Ag3Au3Sn2 (R-3m)
functional: PET-OMat-S (machine-learned potential)
remark: without LO-TO splitting
top optical phonon: 115 cm⁻¹